Calculated properties

[DFT (r2SCAN)] BeZnSi2P4 [I-42m]: formation energy = -0.40 eV per atom
[DFT (r2SCAN)] CaW2O7 [Cmc21]: formation energy = -2.59 eV per atom
[r²SCAN+rVV10] Sc3SiTe2 [C2/m]: formation energy = -1.22 eV per atom
[r²SCAN+rVV10] Pb4SeS3 [R-3m]: formation energy = -0.67 eV per atom